{"formula": "SnInSe₃", "sg": "P-31m, #162", "case": "2D form, 2-layer stack", "xc": "mBEEF", "CBM depth below vacuum [eV]": 5.04}